Task: estimate the optB88-vdW result for delta′-Ti2N (space group I41/amd) (+3% biaxial strain in the (001) plane, other dimensions held).
Answer: N(EF) 0.480 states/eV per atom

Q: What does DFT-PBEsol give for CoMgO2 (space group R-3m) (at 4 GPa)?
A: The N(EF) is 0.648 states/eV per atom, the mean carrier speed at the Fermi energy is 1.493 10⁵ m/s, the spin polarization near the Fermi level is -100 % and the largest single-site spin moment (m_max) is 2.496 μ_B.

Task: estimate the DFT-r2SCAN result for γ-CMo.
Answer: N(EF) 0.193 states/eV per atom and mean carrier speed at the Fermi energy 5.885 10⁵ m/s

Q: What does WC give for Bi2S3Sb (space group P-3m1) (at 1 GPa) (remark: doubtful)?
A: The N(EF) is 0.508 states/eV per atom.

Q: What does DFT-r2SCAN give for Mn2Fe3 (space group C2/m)?
A: The N(EF) is 0.904 states/eV per atom, the spin polarization near the Fermi level is 52.02 % and the largest single-site spin moment (m_max) is 2.433 μ_B.

Q: What does DFT-r2SCAN give for LaPt4Sn4Y (space group P4mm)?
A: The N(EF) is 0.460 states/eV per atom.

Task: estimate the DFT (LDA) result for SnSiGe2 (space group P3m1).
Answer: N(EF) 0.093 states/eV per atom

Task: estimate the PBE+SOC result for rock-salt CHf (space group Fm-3m).
Answer: N(EF) 0.133 states/eV per atom